Relaxed structures from a DFT study of these cases:
- an O vacancy with added H near the interface of orthorhombic Hf0.5Zr0.5O2(100) on amorphous SiO2
- an O vacancy near the interface of orthorhombic Hf0.5Zr0.5O2(100) on amorphous SiO2

They can include metastable forms and reference structures, such as a clean host or a free molecule. Learned potentials proposed many of the starting structures, and made any amorphous part.

A periodic cell (HHf25O173Si37Zr25, charge +2, net moment 1 μB), relaxed in r2SCAN:
261
Lattice="11.3069 0 0 0.0483 11.343 0 0 0 25.8547" pbc="T T T"
O 11.174 10.257 0.034
O 2.863 5.985 0.139
O 6.728 1.031 0.166
O 4.939 7.628 0.198
O 7.256 8.81 0.244
O 9.298 1.845 0.284
O 0.329 6.746 0.309
O 4.857 4.066 0.42
O 2.436 10.891 0.37
Zr 2.428 1.81 0.938
Zr 9.116 4.08 0.926
Hf 1.084 4.94 0.923
Hf 3.541 9.25 1.007
Zr 11.285 8.578 1.164
Zr 4.636 5.817 1.255
Zr 6.828 10.655 1.267
Hf 10.462 0.58 1.431
Hf 5.915 2.734 1.359
Hf 8.225 7.36 1.375
O 8.797 10.702 1.748
O 4.253 1.549 1.79
O 10.92 3.648 1.828
O 6.59 6.149 1.842
O 1.851 8.417 1.877
O 7.696 3.28 2.432
O 5.316 10.062 2.413
O 0.933 1.051 2.476
O 2.037 3.369 2.455
O 9.909 7.888 2.54
O 8.903 5.567 2.567
O 4.163 7.884 2.625
O 3.227 5.552 2.654
O 11.038 10.197 2.691
O 6.495 0.985 2.758
O 0.714 6.086 2.931
O 5.297 3.96 3.03
O 7.48 8.64 2.953
O 9.79 1.578 3.127
O 3.004 10.697 3.071
Zr 4.594 0.475 3.609
Zr 0.273 2.804 3.609
Zr 7.061 5.066 3.619
Zr 2.423 7.302 3.585
Zr 9.265 9.656 3.696
Hf 5.638 8.56 3.931
Hf 7.955 1.774 4.017
Hf 3.43 4.036 3.997
Hf 10.314 6.261 3.984
Hf 1.245 10.852 3.988
O 3.497 1.941 4.494
O 10.341 4.192 4.523
O 5.819 6.495 4.452
O 1.235 8.755 4.502
O 8.099 11.06 4.545
O 9.583 8.044 5.03
O 0.508 1.246 5.074
O 7.303 3.511 5.068
O 2.762 5.778 5.115
O 5.063 10.307 5.052
O 1.682 3.516 5.241
O 8.472 5.774 5.18
O 3.934 8.06 5.237
O 10.694 10.347 5.292
O 6.188 1.254 5.358
O 6.965 8.776 5.648
O 4.672 4.201 5.73
O 0.18 6.47 5.725
O 9.168 1.959 5.803
O 2.448 11.04 5.764
Zr 4.587 6.312 6.236
Zr 2.323 1.764 6.292
Zr 9.124 4.036 6.261
Zr 0.082 8.592 6.26
Zr 6.865 10.839 6.26
Hf 8.129 7.363 6.517
Hf 10.369 0.568 6.641
Hf 1.393 5.098 6.63
Hf 3.656 9.65 6.596
Hf 5.845 2.84 6.651
O 6.44 6.141 7.068
O 1.948 8.511 7.126
O 4.154 1.671 7.232
O 10.961 3.947 7.199
O 8.658 10.793 7.238
O 9.877 7.908 7.609
O 0.821 1.106 7.667
O 7.627 3.389 7.724
O 3.177 5.626 7.701
O 5.421 10.206 7.707
O 8.797 5.627 7.804
O 4.321 7.953 7.825
O 2.026 3.358 7.941
O 11.04 10.166 7.853
O 6.534 1.122 8.034
O 7.493 8.426 8.243
O 0.797 6.23 8.345
O 5.269 3.917 8.445
O 3.074 10.767 8.432
O 9.752 1.713 8.534
Zr 0.198 2.864 8.946
Zr 6.949 5.209 8.874
Zr 2.544 7.421 8.854
Zr 9.136 9.614 8.89
Zr 4.764 0.576 9.018
Hf 10.255 6.322 9.101
Hf 5.704 8.691 9.226
Hf 1.202 10.813 9.152
Hf 7.885 1.975 9.3
Hf 3.448 4.041 9.325
O 5.724 6.617 9.649
O 1.248 8.77 9.656
O 10.263 4.273 9.846
O 3.597 1.966 10.006
O 9.743 8.042 10.146
O 0.54 1.19 10.217
O 2.761 5.816 10.269
O 8.413 6.004 10.359
O 10.639 10.313 10.385
O 5.191 10.379 10.397
O 7.355 3.702 10.452
O 3.908 8.189 10.479
O 1.63 3.531 10.621
O 7.481 9.261 10.572
O 6.334 1.362 10.697
O 0.028 6.474 11.015
O 4.707 4.324 11.069
O 2.257 10.891 11.152
O 9.121 2.192 11.378
Zr 4.472 6.432 11.432
Zr 0.186 8.572 11.414
Zr 2.244 1.605 11.534
Zr 9.059 4.42 11.539
Hf 10.337 0.403 11.723
Hf 8.312 7.677 11.652
Hf 1.318 5.268 11.882
Zr 6.723 10.838 11.872
H 8.465 1.769 11.973
O 6.453 6.678 12.053
Hf 5.914 3.083 12.16
O 1.881 8.211 12.265
Hf 3.354 9.552 12.321
O 8.558 11.316 12.344
O 10.895 4.026 12.518
O 0.429 1.546 12.726
O 9.86 8.293 12.813
O 3.087 5.872 12.868
O 3.543 1.159 12.979
O 8.829 5.984 12.95
O 11.036 10.372 13.024
O 4.61 7.907 13.115
O 7.176 8.803 13.115
O 6.15 1.325 13.237
O 7.404 4.052 13.212
O 5.104 10.489 13.212
O 1.944 3.422 13.295
Si 6.158 7.595 13.421
Si 0.344 2.971 13.474
O 4.594 3.519 13.638
O 0.854 5.921 13.773
Si 4.805 0.631 13.869
Si 10.342 9.288 14.034
Si 7.836 5.4 14.124
O 2.615 9.95 14.121
Si 2.325 6.206 14.346
Si 3.21 3.611 14.437
O 6.66 6.494 14.526
O 0.297 8.67 14.8
O 11.037 2.78 14.897
O 9.169 9.583 15.102
O 2.938 4.99 15.222
O 2.594 7.545 15.175
Si 1.854 8.991 15.169
O 4.73 0.755 15.482
O 2.845 2.434 15.487
O 8.65 5.105 15.468
O 0.331 0.346 15.956
Si 11.04 1.821 16.207
Si 4.053 1.915 16.435
O 9.535 7.397 16.475
O 9.479 1.644 16.573
O 5.007 3.234 16.587
Si 9.196 8.978 16.642
O 1.759 9.616 16.668
Si 9.396 5.813 16.751
O 10.775 5.019 17.037
Si 0.53 10.56 17.142
O 0.536 2.653 17.328
O 7.464 3.121 17.328
O 7.766 9.17 17.417
O 10.43 9.752 17.362
Si 6.013 3.627 17.799
O 3.61 1.462 17.92
Si 8.671 2.209 17.857
Si 11.069 3.834 18.128
O 8.608 5.596 18.12
O 6.072 5.2 18.195
O 0.803 0.029 18.499
O 8.066 0.957 18.658
O 9.716 3.122 18.707
Si 7.063 8.939 18.901
Si 7.327 5.842 19.043
O 5.545 2.76 19.078
O 5.448 9.064 19.169
O 0.675 4.353 19.321
O 7.331 7.415 19.325
Si 4.229 1.871 19.386
O 1.285 6.918 19.679
O 7.774 9.991 19.896
Si 8.435 0.091 19.968
O 0.546 9.387 20.049
Si 0.305 10.966 19.972
O 4.686 0.536 20.142
O 10.058 11.268 20.08
O 3.279 2.673 20.439
O 7.474 5.072 20.447
Si 1.165 5.454 20.364
O 3.074 8.754 20.421
Si 1.54 8.253 20.567
Si 4.682 8.798 20.599
O 2.623 5.118 20.945
O 0.988 0.443 21.136
O 7.968 0.921 21.246
O 5.077 4.381 21.221
O 5.183 7.436 21.329
Si 3.565 3.932 21.455
O 0.16 5.533 21.636
Si 4.686 0.153 21.722
Si 6.582 4.622 21.716
O 5.084 9.931 21.692
O 1.053 7.951 22.092
O 7.21 3.264 22.299
O 3.26 0.388 22.388
Si 7.226 1.665 22.431
Si 1.691 0.64 22.559
O 5.736 1.057 22.554
Si 0.434 6.622 22.807
O 6.499 5.778 22.851
Si 5.457 7.02 22.871
O 3.379 3.689 23.055
O 1.406 2.119 23.158
O 4.077 6.675 23.633
O 10.385 6.753 23.672
O 6.161 8.225 23.723
O 1.212 10.909 23.67
O 8.083 1.371 23.782
O 1.592 6.189 23.84
Si 2.518 2.836 24.129
Si 2.809 6.916 24.634
O 3.32 1.716 24.968
O 2.636 8.445 25.151
Si 5.88 8.66 25.229
Si 7.92 1.868 25.279
Si 10.182 6.413 25.252
Si 1.128 11.083 25.253
O 1.873 3.556 25.493
O 10.683 4.761 25.512
O 5.203 10.081 25.634
O 7.427 3.37 25.65
O 0.591 1.206 25.797
O 8.637 5.864 25.804
O 9.674 7.96 25.845

A periodic cell (HHf25O173Si37Zr25, charge +2, net moment 1 μB), relaxed in r2SCAN:
261
Lattice="11.3069 0 0 0.0483 11.343 0 0 0 25.8547" pbc="T T T"
O 11.179 10.259 0.024
O 2.869 5.984 0.144
O 6.738 1.029 0.168
O 4.945 7.629 0.199
O 7.264 8.804 0.248
O 9.306 1.843 0.285
O 0.335 6.738 0.307
O 4.859 4.056 0.438
O 2.442 10.889 0.363
Zr 2.445 1.806 0.934
Zr 9.126 4.075 0.929
Hf 1.091 4.933 0.919
Hf 3.549 9.255 1.014
Zr 11.299 8.576 1.149
Zr 4.647 5.819 1.252
Zr 6.841 10.652 1.263
Hf 10.477 0.578 1.427
Hf 5.929 2.729 1.37
Hf 8.237 7.351 1.374
O 8.808 10.696 1.746
O 4.271 1.534 1.786
O 10.933 3.637 1.826
O 6.602 6.135 1.843
O 1.86 8.41 1.878
O 7.716 3.274 2.445
O 5.345 10.054 2.422
O 0.955 1.044 2.463
O 2.054 3.366 2.456
O 9.93 7.879 2.531
O 8.918 5.561 2.565
O 4.176 7.882 2.625
O 3.264 5.541 2.668
O 11.053 10.189 2.675
O 6.515 0.981 2.766
O 0.735 6.069 2.928
O 7.499 8.621 2.958
O 3.033 10.677 3.043
O 9.807 1.57 3.13
O 5.322 3.929 3.054
Zr 4.62 0.467 3.608
Zr 0.292 2.803 3.602
Zr 7.073 5.059 3.627
Zr 2.442 7.287 3.582
Zr 9.274 9.646 3.681
Hf 5.653 8.552 3.939
Hf 7.973 1.773 4.03
Hf 3.454 4.021 4.008
Hf 10.33 6.254 3.978
Hf 1.278 10.83 3.957
O 3.509 1.923 4.486
O 10.362 4.189 4.526
O 5.831 6.487 4.453
O 1.259 8.739 4.497
O 8.131 11.059 4.556
O 0.53 1.222 5.037
O 9.598 8.036 5.026
O 7.326 3.51 5.096
O 2.775 5.766 5.12
O 5.074 10.305 5.058
O 1.7 3.498 5.25
O 8.486 5.774 5.17
O 3.951 8.051 5.242
O 10.723 10.318 5.252
O 6.214 1.253 5.372
O 6.976 8.777 5.649
O 4.688 4.185 5.746
O 0.191 6.462 5.726
O 2.459 11.025 5.75
O 9.197 1.963 5.814
Zr 4.593 6.303 6.25
Zr 2.348 1.746 6.292
Zr 9.14 4.048 6.269
Zr 0.104 8.577 6.254
Zr 6.875 10.84 6.278
Hf 10.415 0.536 6.535
Hf 8.143 7.362 6.508
Hf 1.412 5.093 6.63
Hf 3.673 9.64 6.6
Hf 5.88 2.834 6.682
O 6.455 6.131 7.059
O 1.958 8.509 7.125
O 4.17 1.672 7.232
O 10.975 3.913 7.205
O 8.674 10.782 7.228
O 0.808 1.133 7.631
O 9.884 7.933 7.614
O 3.187 5.633 7.706
O 5.431 10.197 7.723
O 7.678 3.383 7.785
O 8.827 5.647 7.787
O 4.32 7.952 7.836
O 11.052 10.187 7.82
O 2.062 3.373 7.95
O 6.534 1.115 8.064
O 7.487 8.399 8.241
O 0.805 6.229 8.333
O 3.073 10.775 8.415
O 9.742 1.653 8.495
O 5.294 3.913 8.46
Zr 6.977 5.236 8.872
Zr 2.536 7.423 8.869
Zr 9.126 9.587 8.873
Zr 4.762 0.572 9.035
Zr 0.294 2.931 8.972
H 9.953 0.921 9.1
Hf 10.274 6.349 9.121
Hf 1.209 10.82 9.135
Hf 5.702 8.686 9.25
Hf 3.487 4.039 9.359
Hf 7.783 2.023 9.455
O 1.214 8.79 9.642
O 5.715 6.606 9.652
O 10.32 4.329 9.812
O 3.562 1.955 10.006
O 0.545 1.213 10.155
O 9.741 8.068 10.166
O 2.762 5.814 10.269
O 8.438 5.986 10.342
O 10.564 10.411 10.348
O 5.166 10.373 10.42
O 7.265 3.755 10.496
O 3.894 8.181 10.486
O 1.624 3.545 10.622
O 7.465 9.252 10.565
O 6.26 1.37 10.702
O 0.054 6.534 11.008
O 9.171 2.232 11.13
O 4.678 4.306 11.109
O 2.218 10.875 11.139
Zr 4.46 6.418 11.446
Zr 0.161 8.673 11.425
Zr 2.203 1.583 11.538
Zr 9.068 4.32 11.499
Hf 10.157 0.504 11.717
Hf 8.32 7.641 11.659
Hf 1.286 5.299 11.888
Zr 6.698 10.795 11.935
O 6.442 6.668 12.049
Hf 5.914 3.071 12.223
O 1.85 8.237 12.264
Hf 3.334 9.551 12.324
O 8.496 11.267 12.429
O 10.89 4.038 12.516
O 0.364 1.556 12.69
O 9.85 8.278 12.823
O 3.058 5.883 12.874
O 8.818 5.943 12.918
O 3.488 1.108 12.988
O 10.99 10.382 12.97
O 4.598 7.891 13.119
O 7.158 8.796 13.102
O 6.092 1.296 13.248
O 1.926 3.401 13.297
O 7.383 4.026 13.265
O 5.078 10.456 13.259
Si 6.148 7.582 13.419
Si 0.324 2.967 13.465
O 4.562 3.496 13.664
O 0.827 5.925 13.781
Si 4.753 0.604 13.89
Si 10.319 9.318 14.015
Si 7.847 5.388 14.118
O 2.603 9.952 14.128
Si 2.297 6.208 14.355
Si 3.174 3.602 14.452
O 6.674 6.493 14.522
O 0.274 8.71 14.793
O 11.024 2.782 14.891
O 9.148 9.599 15.093
O 2.907 4.987 15.227
O 2.561 7.549 15.181
Si 1.831 9 15.172
O 4.687 0.744 15.501
O 2.813 2.433 15.511
O 8.67 5.116 15.463
O 0.325 0.354 15.952
Si 11.031 1.828 16.204
Si 4.027 1.913 16.451
O 9.533 7.413 16.475
O 9.473 1.648 16.575
O 4.99 3.226 16.595
Si 9.182 8.992 16.631
Si 9.4 5.828 16.747
O 1.741 9.619 16.674
O 10.782 5.041 17.046
Si 0.513 10.57 17.139
O 0.528 2.665 17.321
O 7.454 3.119 17.327
O 7.751 9.176 17.408
O 10.408 9.771 17.359
Si 6.004 3.625 17.799
O 3.594 1.463 17.94
Si 8.667 2.216 17.857
Si 11.067 3.845 18.126
O 8.601 5.602 18.109
O 6.065 5.2 18.191
O 0.783 0.04 18.496
O 8.072 0.964 18.665
O 9.711 3.137 18.702
Si 7.057 8.942 18.894
Si 7.322 5.844 19.034
O 5.54 2.763 19.083
O 5.443 9.071 19.172
O 0.679 4.352 19.321
O 7.321 7.417 19.316
Si 4.228 1.873 19.398
O 1.289 6.92 19.68
O 7.776 9.989 19.889
Si 8.435 0.09 19.971
O 0.551 9.392 20.043
Si 0.302 10.97 19.972
O 10.056 11.267 20.103
O 4.696 0.54 20.151
O 7.474 5.076 20.439
Si 1.169 5.455 20.362
O 3.075 8.759 20.429
O 3.28 2.672 20.453
Si 1.541 8.257 20.567
Si 4.684 8.802 20.604
O 2.627 5.122 20.944
O 0.998 0.447 21.128
O 7.956 0.914 21.248
O 5.079 4.388 21.223
O 5.184 7.439 21.332
Si 3.569 3.937 21.459
O 0.167 5.532 21.636
Si 4.693 0.155 21.73
Si 6.587 4.626 21.711
O 5.091 9.933 21.698
O 1.051 7.954 22.091
O 7.212 3.267 22.294
O 3.265 0.387 22.391
Si 7.226 1.669 22.433
Si 1.696 0.642 22.553
O 5.736 1.06 22.569
O 6.507 5.781 22.849
Si 0.44 6.622 22.805
Si 5.463 7.021 22.872
O 3.385 3.697 23.06
O 1.413 2.121 23.154
O 4.086 6.676 23.64
O 10.39 6.746 23.67
O 6.168 8.225 23.725
O 1.214 10.911 23.662
O 8.09 1.38 23.782
O 1.598 6.194 23.84
Si 2.526 2.835 24.126
Si 2.814 6.917 24.637
O 3.329 1.713 24.962
Si 10.189 6.406 25.249
O 2.639 8.444 25.159
Si 5.888 8.659 25.231
Si 1.135 11.085 25.245
Si 7.928 1.869 25.281
O 1.884 3.553 25.492
O 10.69 4.753 25.511
O 5.213 10.08 25.64
O 7.433 3.369 25.661
O 0.601 1.208 25.792
O 8.645 5.856 25.803
O 9.682 7.955 25.841

A periodic cell (HHf25O173Si37Zr25, charge +2, net moment 1 μB), relaxed in r2SCAN:
261
Lattice="11.3069 0 0 0.0483 11.343 0 0 0 25.8547" pbc="T T T"
O 11.171 10.266 0.035
O 6.729 1.039 0.15
O 2.86 5.993 0.142
O 4.936 7.637 0.202
O 7.255 8.814 0.245
O 9.299 1.852 0.284
O 0.326 6.754 0.31
O 4.861 4.078 0.416
O 2.434 10.9 0.361
Zr 2.423 1.823 0.928
Zr 9.119 4.09 0.924
Hf 1.084 4.949 0.915
Hf 3.537 9.262 1.005
Zr 11.285 8.587 1.165
Hf 5.924 2.746 1.348
Zr 4.636 5.826 1.255
Zr 6.828 10.665 1.255
Hf 10.464 0.588 1.431
Hf 8.226 7.367 1.378
O 8.797 10.707 1.749
O 4.256 1.561 1.772
O 10.923 3.659 1.825
O 6.589 6.158 1.847
O 1.849 8.427 1.881
O 7.702 3.29 2.432
O 2.042 3.385 2.447
O 5.32 10.066 2.404
O 0.936 1.064 2.473
O 9.912 7.899 2.546
O 8.905 5.576 2.567
O 4.154 7.891 2.624
O 6.504 0.992 2.735
O 3.238 5.561 2.662
O 11.04 10.207 2.693
O 0.717 6.095 2.934
O 5.305 3.956 3.03
O 7.481 8.639 2.955
O 3.004 10.707 3.047
O 9.794 1.587 3.124
Zr 4.593 0.5 3.572
Zr 0.284 2.825 3.602
Zr 7.064 5.071 3.624
Zr 2.418 7.304 3.592
Zr 9.264 9.665 3.693
Hf 5.631 8.543 3.917
Hf 7.962 1.787 4.01
Hf 3.441 4.046 4.002
Hf 10.315 6.269 3.992
Hf 1.259 10.861 3.979
O 3.486 1.943 4.475
O 10.351 4.205 4.521
O 5.815 6.494 4.451
O 1.24 8.774 4.508
O 8.076 11.066 4.542
O 9.579 8.057 5.04
O 5.035 10.31 5.026
O 0.526 1.263 5.068
O 7.313 3.516 5.081
O 2.767 5.783 5.12
O 1.698 3.524 5.242
O 8.476 5.78 5.182
O 3.936 8.064 5.248
O 6.141 1.281 5.306
O 10.675 10.365 5.29
O 6.958 8.787 5.634
O 4.68 4.198 5.736
O 0.187 6.487 5.727
O 9.176 1.964 5.781
O 2.452 11.05 5.759
Zr 6.736 10.844 6.156
Zr 2.366 1.781 6.299
Zr 9.135 4.043 6.275
Zr 4.58 6.318 6.255
Zr 0.079 8.609 6.26
Hf 8.127 7.369 6.524
Hf 10.456 0.629 6.604
Hf 1.398 5.102 6.64
Hf 3.628 9.649 6.622
Hf 5.877 2.86 6.671
O 6.442 6.157 7.07
O 1.933 8.534 7.146
O 4.2 1.669 7.234
O 10.975 3.934 7.185
O 8.625 10.856 7.215
O 9.879 7.938 7.624
O 0.869 1.114 7.651
O 3.177 5.634 7.704
O 5.419 10.208 7.692
H 8.184 0.169 7.837
O 7.65 3.415 7.76
O 8.813 5.658 7.799
O 4.308 7.957 7.843
O 11.013 10.202 7.837
O 2.034 3.362 7.948
O 6.629 1.095 8.002
O 7.499 8.45 8.233
O 0.801 6.239 8.338
O 9.757 1.691 8.444
O 5.276 3.918 8.445
O 3.085 10.774 8.437
Zr 6.968 5.229 8.887
Zr 2.536 7.42 8.886
Zr 4.822 0.587 9.028
Zr 0.2 2.853 8.96
Zr 9.185 9.541 8.951
Hf 10.276 6.323 9.132
Hf 5.712 8.688 9.24
Hf 1.212 10.805 9.15
Hf 7.94 2.041 9.406
Hf 3.458 4.023 9.353
O 5.734 6.624 9.659
O 1.213 8.771 9.659
O 10.304 4.32 9.809
O 3.607 1.945 10.014
O 0.578 1.178 10.182
O 9.747 8.038 10.193
O 2.765 5.805 10.269
O 8.437 5.977 10.366
O 5.199 10.379 10.381
O 10.596 10.36 10.38
O 7.304 3.737 10.474
O 3.904 8.182 10.499
O 1.632 3.519 10.625
O 7.461 9.201 10.595
O 6.332 1.348 10.651
O 0.059 6.506 11.021
O 9.215 2.224 11.131
O 4.702 4.308 11.084
O 2.24 10.852 11.152
Zr 4.471 6.414 11.447
Zr 2.229 1.573 11.534
Zr 9.077 4.318 11.522
Zr 0.178 8.642 11.457
Hf 10.216 0.501 11.689
Hf 8.315 7.622 11.7
Hf 1.303 5.268 11.886
Zr 6.716 10.807 11.894
O 6.445 6.631 12.075
Hf 5.938 3.056 12.174
O 1.866 8.218 12.288
O 8.527 11.246 12.345
Hf 3.343 9.543 12.353
O 10.905 4.017 12.519
O 0.398 1.538 12.702
O 9.864 8.269 12.841
O 3.07 5.867 12.869
O 3.502 1.081 12.993
O 8.83 5.928 12.95
O 10.999 10.384 12.987
O 4.605 7.874 13.136
O 7.175 8.751 13.145
O 6.111 1.284 13.21
O 7.403 4.002 13.245
O 5.107 10.444 13.241
O 1.95 3.389 13.292
Si 6.151 7.549 13.446
Si 0.35 2.952 13.468
O 4.588 3.474 13.631
O 0.845 5.894 13.786
Si 4.782 0.592 13.876
Si 10.328 9.32 14.028
Si 7.845 5.355 14.132
O 2.623 9.933 14.158
Si 3.208 3.586 14.435
Si 2.314 6.188 14.356
O 6.662 6.444 14.543
O 0.281 8.703 14.805
O 11.055 2.773 14.897
O 9.156 9.6 15.104
O 2.947 4.97 15.216
O 2.562 7.525 15.195
Si 1.839 8.98 15.193
O 4.73 0.737 15.488
O 2.846 2.417 15.496
O 8.666 5.082 15.479
O 0.336 0.338 15.959
Si 11.053 1.817 16.207
Si 4.057 1.899 16.441
O 9.524 7.396 16.468
O 9.491 1.646 16.569
O 5.014 3.215 16.592
Si 9.183 8.978 16.634
O 1.742 9.599 16.696
Si 9.401 5.811 16.751
O 10.787 5.029 17.048
Si 0.513 10.554 17.149
O 0.546 2.656 17.326
O 7.47 3.104 17.339
O 7.752 9.165 17.412
O 10.41 9.752 17.369
Si 6.019 3.611 17.803
O 3.614 1.448 17.928
Si 8.686 2.2 17.857
Si 11.078 3.834 18.128
O 8.614 5.594 18.122
O 6.077 5.185 18.198
O 0.766 0.041 18.5
O 8.101 0.936 18.653
O 9.726 3.119 18.707
Si 7.06 8.933 18.898
Si 7.33 5.835 19.041
O 5.551 2.747 19.085
O 5.446 9.068 19.175
O 0.681 4.347 19.327
O 7.32 7.408 19.319
Si 4.231 1.864 19.393
O 1.287 6.917 19.68
O 7.78 9.978 19.895
Si 8.439 0.079 19.976
O 0.556 9.387 20.037
Si 0.302 10.965 19.98
O 10.057 11.254 20.146
O 4.683 0.533 20.159
O 3.281 2.674 20.44
Si 1.165 5.454 20.365
O 3.077 8.754 20.429
O 7.48 5.072 20.45
Si 1.543 8.253 20.564
Si 4.685 8.799 20.605
O 2.624 5.122 20.948
O 1.014 0.441 21.126
O 7.939 0.922 21.232
O 5.079 4.387 21.214
O 5.185 7.435 21.332
Si 3.568 3.935 21.45
O 0.161 5.536 21.639
Si 4.689 0.15 21.737
Si 6.583 4.624 21.714
O 5.088 9.928 21.703
O 1.05 7.957 22.09
O 7.203 3.265 22.302
O 3.265 0.382 22.41
Si 7.221 1.666 22.431
Si 1.695 0.642 22.557
O 5.735 1.055 22.575
Si 0.433 6.629 22.806
O 6.497 5.775 22.855
Si 5.458 7.019 22.874
O 3.386 3.695 23.053
O 1.41 2.123 23.152
O 4.078 6.68 23.639
O 10.384 6.764 23.672
O 6.165 8.222 23.726
O 1.199 10.916 23.666
O 8.097 1.379 23.774
O 1.589 6.198 23.842
Si 2.52 2.843 24.121
Si 2.807 6.923 24.634
O 3.32 1.727 24.966
O 2.632 8.451 25.153
Si 5.879 8.665 25.229
Si 1.123 11.091 25.249
Si 7.927 1.875 25.27
Si 10.181 6.423 25.251
O 1.871 3.565 25.484
O 10.682 4.769 25.507
O 7.432 3.377 25.647
O 5.203 10.087 25.627
O 0.589 1.216 25.794
O 8.636 5.872 25.804
O 9.673 7.969 25.849
